DFT results

Crystal; Symmetry; System; Method; Remark; Result
baddeleyite (zirconia); -; nearest-neighbor Nb_Zr–H_i pair, charge -1, spin 1/2, about C1 symmetry, nucleus: Nb with 1 H at 1.77 Å and 7 O at 2.08 to 2.34 Å, part of the defect and with the most spin; DD-PBE0 on HSE06 geometries; -; spin density integrated over the atom's Voronoi cell 0.776 electrons
baddeleyite-type hafnium oxide; -; nearest-neighbor Y_Hf–Li_i pair, charge +1, spin 1/2, about C1 symmetry, nucleus: Y with 7 O at 2.16 to 2.35 Å, part of the defect, 2.28 Å from the atom with the most spin; HSE06; a lower, rearranged state exists; "spin density integrated over the atom's Voronoi cell -0.004 electrons; integrated s spin density inside the atomic PAW sphere -0.001 electrons; atomic p spin population ρp (PAW sphere) -0.003 electrons; atomic d spin population ρd (PAW sphere) -0.007 electrons; f-orbital spin population in the atom's PAW sphere 0.001 electrons"
β-silicon carbide; -; nearest-neighbor B_Si–Vac_Si pair, 3C polytype, charge -1, spin 1, about Cs symmetry, nucleus: C with 1 B at 1.66 Å and 2 Si at 1.88 Å, 3.58 Å from the atom with the most spin; r2SCAN on HSE06 geometries; "the ground state is unsure; may be spin-contaminated"; spin density integrated over the atom's Voronoi cell -0.484 electrons
hexagonal lanthanum oxide; -; nearest-neighbor N_O–Vac_O pair, charge 0, spin 1/2, on the O site with 6 La at a mean 2.73 Å and the O site with 4 La at a mean 2.39 Å, about Cs symmetry, nucleus: La with 6 O at 2.36 to 2.85 Å and 1 N at 2.41 Å, 5.49 Å from the atom with the most spin; PBEsol on HSE06 geometries; -; spin density integrated over the atom's Voronoi cell 0.001 electrons
hexagonal gallium nitride; -; nearest-neighbor As_N–F_i pair, charge 0, spin 1/2, about Cs symmetry, nucleus: F with 3 Ga at 2.04 to 2.15 Å and 1 As at 2.15 Å, part of the defect, 2.15 Å from the atom with the most spin; PBEsol on HSE06 geometries; this charge is never the stable one; spin density integrated over the atom's Voronoi cell 0.123 electrons
cubic Y2O3; Ia-3; Si on Y's site next to a vacancy of Y, charge -1, spin 1/2, on the Y site with 6 O at a mean 2.28 Å and the Y site with 6 O at a mean 2.28 Å, about C1 symmetry, nucleus: Si with 4 O at 1.65 to 1.69 Å, part of the defect, 3.04 Å from the atom with the most spin; PBEsol on HSE06 geometries; this charge is never the stable one; spin density integrated over the atom's Voronoi cell -0.002 electrons
diamond cubic silicon; Fd-3m, #227; nearest-neighbor Zn_Si–Na_i pair, charge 0, spin 1/2, about Cs symmetry, nucleus: Si with 4 Si at 2.35 to 2.36 Å, 6.05 Å from the atom with the most spin; HSE06; probably depends on the cell's size; "spin density integrated over the atom's Voronoi cell 0.023 electrons; integrated s spin density inside the atomic PAW sphere 0.001 electrons; atomic p spin population ρp (PAW sphere) 0.010 electrons; atomic d spin population ρd (PAW sphere) 0.001 electrons"
GaP; -; technetium dopant on a gallium site, charge -1, spin 1/2, about C3v symmetry, nucleus: P with 4 Ga at 2.35 to 2.37 Å, 6.02 Å from the atom with the most spin, mean of 3 alike; r2SCAN on HSE06 geometries; -; spin density integrated over the atom's Voronoi cell 0.022 electrons
HfSiO4; I41/amd; P on Si's site next to Y on Hf's site, charge +1, spin 1/2, about Cs symmetry, nucleus: P with 4 O at 1.53 to 1.54 Å, part of the defect, 5.28 Å from the atom with the most spin; DD-PBE0 on HSE06 geometries; -; spin density integrated over the atom's Voronoi cell 0.000 electrons
cubic diamond (carbon); -; nearest-neighbor Mg_C–Vac_C pair, charge -3, spin 1/2, about Ci symmetry, nucleus: C with 4 C at 1.53 to 1.55 Å, 2.43 Å from the atom with the most spin, mean of 2 alike; r2SCAN on HSE06 geometries; -; spin density integrated over the atom's Voronoi cell 0.013 electrons
monoclinic gallium oxide; -; nearest-neighbor Li_Ga–Zr_Ga pair, charge +1, spin 1, on the Ga site with 4 O at a mean 1.84 Å and the Ga site with 6 O at a mean 2.00 Å, about C1 symmetry, nucleus: Zr with 6 O at 2.03 to 2.17 Å, part of the defect, 4.85 Å from the atom with the most spin; r2SCAN on HSE06 geometries; -; spin density integrated over the atom's Voronoi cell 0.000 electrons
β-silicon nitride; P63/m, #176; nearest-neighbor Al_Si–Ti_Si pair, charge 0, spin 1/2, about C1 symmetry, nucleus: Ti with 4 N at 1.83 to 1.89 Å, part of the defect, 4.48 Å from the atom with the most spin; PBEsol on HSE06 geometries; -; spin density integrated over the atom's Voronoi cell -0.002 electrons
germanium-I; -; Pt_Ge center, at the measured lattice, charge -1, spin 1/2, about Cs symmetry, nucleus: Ge with 4 Ge at 2.44 to 2.46 Å, 3.87 Å from the atom with the most spin, mean of 2 alike; HSE06; sensitive to the k-mesh; "spin density integrated over the atom's Voronoi cell 0.021 electrons; integrated s spin density inside the atomic PAW sphere 0.004 electrons; atomic p spin population ρp (PAW sphere) 0.009 electrons; atomic d spin population ρd (PAW sphere) 0.001 electrons"
zinc blende Si0.5Ge0.5; -; Ag_Si center, an ordered alloy, charge 0, spin 1/2, about Cs symmetry, nucleus: Si with 4 Ge at 2.36 to 2.40 Å, 4.78 Å from the atom with the most spin; PBEsol on HSE06 geometries; "not the lowest state that a search found; not HSE06's ground state; may be spin-contaminated; sensitive to the k-mesh"; spin density integrated over the atom's Voronoi cell -0.004 electrons
zinc blende indium phosphide; F-43m, #216; nearest-neighbor P_In–P_In pair, charge +1, spin 1/2, about C1 symmetry, nucleus: P with 4 In at 2.56 to 2.59 Å, 4.21 Å from the atom with the most spin; PBEsol on HSE06 geometries; this charge is never the stable one; spin density integrated over the atom's Voronoi cell 0.031 electrons
rutile tin dioxide; P42/mnm, #136; nearest-neighbor Nb_Sn–Vac_Sn pair, charge -2, spin 1/2, about C1 symmetry, nucleus: Sn with 6 O at 1.94 to 2.10 Å, 4.73 Å from the atom with the most spin; r2SCAN on HSE06 geometries; -; spin density integrated over the atom's Voronoi cell 0.000 electrons